Calculated properties

## gas-phase reaction RhCl(CO)2 → Rh(CO)2 + Cl
r2SCAN+rVV10//PBE0-D3(BJ) results
remark: not checked against measurements
reaction enthalpy at 298 K: 375.3 kJ/mol

## gas-phase reaction Cd(OEt)2 → Cd(OH)(OEt) + C2H4
ωB97M(2)//PBE0-D3(BJ) results
remark: not checked against measurements
reaction enthalpy at 298 K: 52.2 kJ/mol

## gas-phase reaction Ru(Me-amd)2(CO)2 → RuH(Me-amd)(CO)2 + CH3NC(CH3)NCH2, Me-amd: N,N'-dimethylacetamidinate
r2SCAN+rVV10//PBE0-D3(BJ) results
remark: not checked against measurements
reaction enthalpy at 298 K: 205.7 kJ/mol

## gas-phase reaction SiMe3(NHSiMe3) + H2O → SiMe2(NHSiMe3)(OH) + CH4
PBE0-D3(BJ) results
reaction enthalpy at 298 K: -104.6 kJ/mol
reaction entropy at 298 K and 1 bar: -7 J/(mol K)

## gas-phase oxidative addition of NH3 to NiCl2 to form NiH(NH2)Cl2
ωB97M-V//ωB97X-D3(BJ) (ωB97X-V for some structures) results
remark: this method missed its lab check on transition metals' reaction enthalpies; spin-contaminated; a species has a lower, rearranged form
reaction enthalpy at 298 K: 213.6 kJ/mol
Gibbs energy of reaction at 100 °C and 1 bar: 261.7 kJ/mol
Gibbs energy of reaction at 200 °C and 1 bar: 273.9 kJ/mol
Gibbs energy of reaction at 300 °C and 1 bar: 285.6 kJ/mol
Gibbs energy of reaction at 400 °C and 1 bar: 297.0 kJ/mol

## gas-phase reaction P(OEt)3 → PH(OEt)2 + MeCHO
ωB97M(2)//PBE0-D3(BJ) results
remark: not checked against measurements
reaction enthalpy at 298 K: 135.2 kJ/mol

## protonolysis reaction MoOCl3(g) + CH3OH(g) → MoO(CH3O)Cl2(g) + HCl(g)
CCSD(T)//ωB97X-D3(BJ) results
remark: the same calculation in ωB97M-V missed its lab check on transition metals' reaction enthalpies
reaction enthalpy at 298 K: -2.7 kJ/mol

## the gas-phase oxidative addition Ru(C2H5)Cp(CO) + CH4 → RuH(C2H5)(CH3)Cp(CO)
ωB97M-V//ωB97X-D3(BJ) results
remark: this method missed its lab check on transition metals' reaction enthalpies
reaction enthalpy at 298 K: 63.1 kJ/mol
Gibbs energy of reaction at 100 °C and 1 bar: 116.9 kJ/mol
Gibbs energy of reaction at 200 °C and 1 bar: 131.1 kJ/mol
Gibbs energy of reaction at 300 °C and 1 bar: 145.1 kJ/mol
Gibbs energy of reaction at 400 °C and 1 bar: 158.9 kJ/mol

## the gas-phase reaction Al(Me-amd)(CH3)2 → Al(Me-amd) + C2H6, Me-amd: N,N'-dimethylacetamidinate
r2SCAN+rVV10//PBE0-D3(BJ) results
remark: not checked against measurements
reaction enthalpy at 298 K: 199.7 kJ/mol

## the gas-phase reaction CoCp(CO) + SiH3OH → CoH(OSiH3)Cp(CO), second reactant: a molecular model of a lone silanol, in its smallest model; surface modeled: silica
PBE0-D3(BJ)//ωB97X-D3(BJ) results
remark: not checked against measurements
reaction enthalpy at 298 K: 39.2 kJ/mol

## the gas-phase reaction MoOCl4 + SiH3OH → Mo(OSiH3)(OH)Cl4, second reactant: a molecular model of a lone silanol, in its smallest model; surface modeled: silica
PBE0-D3(BJ)//ωB97X-D3(BJ) results
remark: not checked against measurements
reaction enthalpy at 298 K: 23.1 kJ/mol

## gas-phase reaction B(iPr)Cl2 → BHCl2 + propene
CCSD(T)//PBE0-D3(BJ) results
remark: not checked against measurements
reaction enthalpy at 298 K: 126.2 kJ/mol

## gas-phase reaction SnCl3(NMe2) → SnHCl3 + MeN=CH2
ωB97M(2)//PBE0-D3(BJ) results
remark: not checked against measurements
reaction enthalpy at 298 K: 101.8 kJ/mol

## the gas-phase reaction MoH2Cp2 → MoCp2 + H2
rev-vdW-DF2//PBE0-D3(BJ) results
remark: not checked against measurements
reaction enthalpy at 298 K: 136.0 kJ/mol

## gas-phase reaction Mo(MeCp)(CO)2(NO) + C6H5OH → Mo(OC6H5)(CO)2(NO) + MeCpH, second reactant: a molecular model of a phenolic hydroxyl; surface modeled: an oxidised carbon mask, or a resist; MeCpH: 1-methylcyclopentadiene
r2SCAN-D4//ωB97X-D3(BJ) results
remark: not checked against measurements; the new group bends back onto the metal, which a surface may not allow
reaction enthalpy at 298 K: 126.7 kJ/mol

## protonolysis reaction HfI4(g) + CH3OH(g) → Hf(CH3O)I3(g) + HI(g)
PBE0-D3(BJ)//ωB97X-D3(BJ) results
remark: the same calculation in ωB97M-V missed its lab check on transition metals' reaction enthalpies
reaction enthalpy at 298 K: -17.3 kJ/mol

## gas-phase reaction Zr(MeCp)2Me(OMe) + HF → Zr(MeCp)MeF(OMe) + MeCpH
r2SCAN-D4//PBE0-D3(BJ) results
remark: not checked against measurements
reaction enthalpy at 298 K: -41.5 kJ/mol

## the gas-phase reaction Mg(NEtMe)2 + H2O → Mg(NEtMe)(OH) + HNEtMe
CCSD(T)//PBE0-D3(BJ) results
remark: not checked against measurements
reaction enthalpy at 298 K: -59.8 kJ/mol

## the gas-phase reaction Al(CH3CH(CH3)O)(CH3)2 → Al(CH3)2 + CH3CH(CH3)O
r2SCAN+rVV10//PBE0-D3(BJ) results
remark: not checked against measurements
reaction enthalpy at 298 K: 467.0 kJ/mol

## the gas-phase reaction HfCpCl3 + B(OH)(OSiH3)2 → Hf(OB(OSiH3)2)CpCl2 + HCl, second reactant: a molecular model of boron's hydroxyl; surface modeled: silica
r2SCAN-D4//ωB97X-D3(BJ) results
remark: not checked against measurements
reaction enthalpy at 298 K: 12.6 kJ/mol

## gas-phase reaction ZnCl2 → ZnCl + Cl
optB88-vdW//PBE0-D3(BJ) results
reaction enthalpy at 298 K: 407.3 kJ/mol

## gas-phase oxidative addition IrCp + SiH2Cl2 → Ir(SiH2Cl)CpCl
ωB97M-V//ωB97X-D3(BJ) results
remark: this method missed its lab check on transition metals' reaction enthalpies; strong spin-orbit coupling is left out
reaction enthalpy at 298 K: -304.6 kJ/mol
Gibbs energy of reaction at 100 °C and 1 bar: -233.5 kJ/mol
Gibbs energy of reaction at 200 °C and 1 bar: -213.6 kJ/mol
Gibbs energy of reaction at 300 °C and 1 bar: -193.7 kJ/mol
Gibbs energy of reaction at 400 °C and 1 bar: -173.8 kJ/mol

## protonolysis reaction SiH3N(CH3)2(g) + HI(g) → SiH2IN(CH3)2(g) + H2(g)
PBE0-D3(BJ)//ωB97X-D3(BJ) results
reaction enthalpy at 298 K: -90.5 kJ/mol

## metathesis reaction MoO2I2 + AlH(CH3)2 → MoH(O)2I + Al(CH3)2I in the gas phase
ωB97M-V//ωB97X-D3(BJ) results
remark: not checked against measurements
reaction enthalpy at 298 K: -35.9 kJ/mol
Gibbs energy of reaction at 100 °C and 1 bar: -40.2 kJ/mol
Gibbs energy of reaction at 200 °C and 1 bar: -41.5 kJ/mol
Gibbs energy of reaction at 300 °C and 1 bar: -42.8 kJ/mol
Gibbs energy of reaction at 400 °C and 1 bar: -44.2 kJ/mol